Computed values

BaCoGe₃ (I4mm, No. 107) by r²SCAN -> Co–Ge nearest-neighbor distance 2.42 Å, Ba–Ge nearest-neighbor distance 3.28 Å
BaUNi₂As₂ (P3̄m1, No. 164) by r²SCAN -> computed Eg 0.0 eV
CsAcSnS4 (P21/m) by r2SCAN+rVV10 -> me* along b 0.46 m_0, effective electron mass at 12° to the a direction 0.89 m_0, electron effective mass in a direction tilted 12 degrees from the perpendicular to the ab plane 3.3 m_0
CoAlCr₄S₈ (F4̄3m, No. 216) by r²SCAN -> stiffness coefficient c11 142 GPa, stiffness coefficient c12 73.7 GPa, stiffness coefficient c44 51.1 GPa
C₁₅H₈F₂O (Pmn2₁, No. 31) by HSE06 -> computed lowest direct bandgap 3.78 eV, computed SOC-corrected band gap 3.61 eV
Cs₃NaBe₂Cl₈ (P3̄m1, No. 164) by r2SCAN+rVV10 shifted to the HSE06 gap -> zero-frequency electronic refractive index 1.64, ε∞ 2.69, refractive index n (λ = 589 nm) 1.66, static electronic birefringence 0.009, Δn(589 nm) 0.009, Abbe's number 54
Y2MgIr4Ge3 (P-4m2) by r²SCAN -> λ at the reflectance dip 570 nm, reflectance at the dip 45 %
V₂O₃F (Amm2, No. 38) by r2SCAN+U -> computed Eg 0.6 eV
BaTeSe (C2, No. 5) by r2SCAN+rVV10 shifted to the HSE06 gap -> refractive index na at 589 nm 3.63, refractive index along the b axis at 589 nm 2.39, RI (λ = 589 nm, ⊥ ab plane) 2.33
NaBiMnSe₃ (P2₁/m, No. 11) by r2SCAN+rVV10 -> absolute value of the spin moment μS at the Mn site (SOC included) 4.11 μ_B
CaCrIn₅ (P4/mmm, No. 123) by r²SCAN -> real part of the dielectric function at 633 nm -12, imaginary part of the dielectric function at 633 nm 25
Ba₂Co(SeO₃)₂Cl₂ (Pnnm, No. 58) by r2SCAN+U -> shear modulus 24.9 GPa, Young's modulus 64.8 GPa, Poisson's ratio 0.30, density ρ 4.71 g/cm3, bulk modulus 53.2 GPa, universal anisotropy index A^U 0.77